Calculated properties

[RPBE//rev-vdW-DF2] MoOI2(ads) → MoOI(ads) + I(ads) on hexagonal MoSi2(10-11) (Si termination) (remark: this method puts whole depositions too far uphill; the surface itself rearranges): energy of reaction with all species adsorbed separately = 0.08 eV